Ba$_2$AlRuO$_6$ in Fm-3m by DFT (r2SCAN) → electron effective mass 1.10 m_0
Sc$_2$ZrRu$_3$Si$_3$ in Amm2 by DFT (r2SCAN) → Sc 3d PDOS at E$_F$ (states/eV/Sc atom) 0.23, Zr 4d PDOS at E$_F$ (states/eV/Zr atom) 0.35, Ru 4d PDOS at E$_F$ (states/eV/Ru atom) 0.37, Si 3p PDOS at E$_F$ (states/eV/Si atom) 0.12